Computed values

[LDA] NaSr2Ta3O9 (P-3m1), neutral antisite strontium on the tantalum sublattice (site 1 of 2), 45-atom simulation cell, with respect to the elemental phases (remark: doubtful: it includes the strain energy of another functional's geometry): E_form = 0.48 eV
[MACE-MPA-0 (machine-learned potential)] FeCoNi4S8 (I-4m2), neutral native cobalt interstitial, 28-atom simulation cell, with respect to the elemental phases: E_form = 0.08 eV
[r²SCAN] SrCaGa4O8 (Imm2), neutral oxygen vacancy defect (site 2 of 3), 28-atom simulation cell, with respect to the elemental phases: E_form = 3.98 eV
[r2SCAN+D4] Mg3Cd3STe5 (P3m1), neutral Cd interstitial, 48-atom cell, from the pure elements: E_form = 1.65 eV